Calculated properties

Task: estimate the r²SCAN+rVV10 result for NbB3 (#15).
Answer: V/N 8.6 Å3/atom

Q: What does r2SCAN give for ThPSe (#129)?
A: The V/N is 23.5 Å3/atom.

Task: estimate the r2SCAN result for ZrGe2O6 (#136).
Answer: V/N 10.5 Å3/atom

Q: What does r2SCAN give for Ag2Zn2F7 (#227)?
A: The V/N is 12.7 Å3/atom.

Q: What does r²SCAN+rVV10 give for Ag2Ga2Se3S (#5)?
A: The V/N is 23.4 Å3/atom.

Q: What does r2SCAN give for LiEr3Ir2 (#123)?
A: The V/N is 21.4 Å3/atom.

Task: estimate the r2SCAN result for YMg2Cu9 (P63/mmc).
Answer: V/N 14.2 Å3/atom

Q: What does r²SCAN+rVV10 give for TiWRe2 (#225)?
A: The V/N is 15.0 Å3/atom.

Q: What does HSEsol give for InSbSe (#62)?
A: The V/N is 28.8 Å3/atom.

Q: What does r²SCAN+D4 give for SbTe5 (#10)?
A: The V/N is 31.8 Å3/atom.

Q: What does r2SCAN give for Pd4ZnSi (#26)?
A: The V/N is 14.2 Å3/atom.

Q: What does r2SCAN give for Ag7PS6 (P213)?
A: The V/N is 20.3 Å3/atom.